Computed values

Q: What does ωB97X-D3(BJ) give for the gas-phase protolysis Ru(CH3)Cp(CO)2 + HCl → Ru(CH3)Cl(CO)2 + CpH?
A: The new Ru–Cl bond length in the first product is 2.27 Å, the first-product Mayer bond order for the newly created Ru–Cl bond is 0.85, the charge on Ru in the first product from Hirshfeld population analysis is 0.41 e, the distance between the newly bonded H and C atoms in the second product is 1.11 Å and the MBO of the newly formed H–C bond in product 2 is 0.92.